crystal; case; theory; remark; result
2×1 reconstruction of the clean Ge(001) surface; reaction SiH2Cl2(g) → SiHCl2* + H* (dissociative adsorption) at the two atoms of one dimer (bare Ge and bare Ge), in-plane supercell area 2.56 nm²; transition-state theory on HSE06-D3(BJ)//r²SCAN+rVV10; r2SCAN+rVV10 missed its lab check on barriers; "log10 of the rate of crossing the barrier in s⁻¹ (from the gas at 1 Torr, per free site, 300 °C) 0.9; log10 of the rate of crossing the barrier in s⁻¹ (from the gas at 1 Torr, per free site, 400 °C) 0.9; log10 of the rate of crossing the barrier in s⁻¹ (from the gas at 1 Torr, per free site, 500 °C) 1.0; log10 of the rate constant of crossing the barrier in s⁻¹ (from the adsorbed state, 300 °C) 6.9; log10 of the rate constant of crossing the barrier in s⁻¹ (from the adsorbed state, 400 °C) 7.6; log10 of the rate constant of crossing the barrier in s⁻¹ (from the adsorbed state, 500 °C) 8.1"
clean Si(001)-(2×1) with one subsurface Ge atom just below the reaction site; reaction PH3(g) → PH2* + H* (dissociative adsorption) at the two atoms of one dimer (bare Si and bare Si), in-plane supercell area 2.36 nm²; transition-state theory on RPBE//r²SCAN+rVV10; r2SCAN+rVV10 missed its lab check on barriers; "log10 of the rate of crossing the barrier in s⁻¹ (from the gas at 1 Torr, per free site, 600 °C) 2.3; log10 of the rate of crossing the barrier in s⁻¹ (from the gas at 1 Torr, per free site, 800 °C) 2.4; log10 of the rate of crossing the barrier in s⁻¹ (from the gas at 1 Torr, per free site, 1000 °C) 2.5; log10 of the rate constant of crossing the barrier in s⁻¹ (from the adsorbed state, 400 °C) 8.1; log10 of the rate constant of crossing the barrier in s⁻¹ (from the adsorbed state, 600 °C) 9.2; log10 of the rate constant of crossing the barrier in s⁻¹ (from the adsorbed state, 800 °C) 9.8"